Simulation summary

Mo(110) surface with a 1/2 ML (2×1) oxygen overlayer in threefold sites, surface Mo atom (bonded to O and 10 Mo, and to S of the adsorbate; 1.1 Å below the adsorbate-free surface's top heavy atom) beside reacted BuSH (split into C4H9S (on Mo) and H (on Mo)), coverage 0.89 per nm² by r²SCAN+rVV10 (remark: other products may be lower) → length of the Mo–O bond 2.08 Å, shortest Mo–Mo bond length 2.64 Å, largest bonded Mo–Mo distance 3.17 Å, Mo–S bond length to the adsorbate 2.37 Å